Q: What does MACE-MPA-0 (machine-learned potential) give for RhCoNiAl3 in P3m1?
A: The bulk modulus is 182 GPa.

Q: What does LDA give for the (101) surface plane of Sr2Pd in I4/mcm (d_slab = 5.1 Å)?
A: The work function is 1.68 eV.

Task: estimate the SCAN result for Ca4Bi2Sb in I-42d.
Answer: density of states within about 0.4 eV of the Fermi level 0.571 states/eV per atom

Q: What does PBEsol give for the point defect Zn_{Rh} in Mn2Ir9Rh in P4/mmm (1/4 substitution)?
A: The density of states within about 0.4 eV of the Fermi level is 0.959 states/eV per atom, the spin polarisation near the Fermi level is 17.30 % and the largest spin moment on one atom is 2.069 μB.

Task: estimate the r²SCAN result for the point defect Cd_{In} in InAl4P3Sb2 in R3m (1/4 substitution).
Answer: lattice constant a 4.108 Å, lattice constant c 51.00 Å, mean distance from the doped site to its 4 nearest neighbours 2.591 Å and change in volume per atom -0.351 %

Task: estimate the HSE12s result for Y3CuGa2Al3 in P31m.
Answer: density of states within about 0.4 eV of the Fermi level 0.349 states/eV per atom

Task: estimate the PET-MAD-S 1.6 (machine-learned potential) result for Mo2WPt12 in I4/m.
Answer: elastic Debye temperature 315.3 K

Task: estimate the mBEEF result for Bi4Al3GaO12 in P2 (remark: doubtful: it includes the strain energy of another functional's geometry).
Answer: formation energy -2.14 eV per atom

Q: What does PBEsol give for the (001) surface plane of Ti2TaCo3 in Imma (d_slab = 5.9 Å)?
A: The work function is 4.25 eV.

Q: What does mBEEF give for the neutral point defect Vac_{Cd} (site 5 of 5) in Cd5ZnS5Te in P3m1 (36-atom cell, chemical potentials of the pure elements) (remark: doubtful: it includes the strain energy of another functional's geometry)?
A: The formation energy is 1.72 eV.

Q: What does PBEsol give for MgPd2In in P4/mmm?
A: The density of states within about 0.4 eV of the Fermi level is 0.392 states/eV per atom.

Q: What does r²SCAN+D3(BJ) give for a neutral N vacancy (site 9 of 9) in BiN9 in P-1 (40-atom cell)?
A: The net spin moment of the cell is 1 μB and the largest spin moment on one atom is 0.179 μB.